Within PW91, KAsO2 (potassium arsenite) (space group Pbcm) (+2% biaxial strain in the (100) plane, other dimensions held) is found to have a ΔE vs. the undeformed cell of 3.792 meV/atom and an average in-plane normal stress (+ tensile, − compressive) of 1.505 GPa.